{"formula": "PtIn2(110) [Fm-3m] on LaAlO3(10-14) [R-3c]", "xc": "r2SCAN+rVV10", "shortest distance across [Å]": 2.20, "interface dipole [eV]": 0.75}
{"formula": "c-BN(110)/Ti5Si3 interface", "xc": "r2SCAN", "interface energy [J/m²]": 2.88}